At the PBE level, LaCo2Ga2 (P4/nmm) shows a lattice constant a of 4.203 Å and a cell length c of 9.842 Å.
At the PBE+D3 level, zinc(II) selenide (P3m1) shows a calculated Eg^dir of 1.296 eV. In experiments on ZnSe (zincblende, F-43m), the band gap is 2.82 eV (direct).
At the PET-OMat-S (machine-learned potential) level, ErHf (P6̄m2) (remark: without LO-TO splitting) shows a highest-frequency Γ mode without LO–TO splitting of 98 cm^-1.
According to PBEsol, CsCuO (I4/mmm) (remark: doubtful) has a directionally averaged hole effective mass (harmonic mean) of 3.233 m_e.
At the PBEsol level, Ta2NbP3 (Amm2) shows an electronic DOS in a window of about ±0.2 eV centered on the Fermi energy of 0.165 states/eV per atom.
At the PBE+D3 level, zinc germanium dinitride (P6̄m2) (using the ZnSiN₂ cell parameters) shows an electronic DOS in a window of about ±0.2 eV centered on the Fermi energy of 0.272 states/eV per atom and a mean Fermi velocity ⟨vF⟩ of 4.315 10⁵ m/s.
According to MACE-MPA-0 (machine-learned potential), ScBa2BiO6 (P4/mmm) has a G_Hill of 66.69 GPa, an E_Hill of 165.6 GPa, an elastic constant C11 of 216.9 GPa, an elastic constant C12 of 47.18 GPa, an elastic constant C13 of 53.41 GPa and an elastic constant C33 of 217.7 GPa.
According to r2SCAN, Al₂B₃Sb₅ (C2) has an average electron effective mass of 0.30 m_e.
At the PBEsol level, Cd₂Co₃Cu₃N₂ (P4̄m2) (+1.6% isotropic strain within the (001) plane) shows a magnetic moment per atom of 0.2 Bohr magnetons per atom.
At the PBE level, MgO₂Zn (P3m1) (remark: without LO-TO splitting) shows a highest-frequency Γ mode without LO–TO splitting of 516 cm^-1.
At the PBEsol level, Cd₄HgS₅ (Imm2) shows an average volume per atom of 25 Å³/atom.
According to PBEsol, B₂C₂CoSc₃ (Imm2) has an electronic DOS in a window of about ±0.2 eV centered on the Fermi energy of 0.646 states/eV per atom.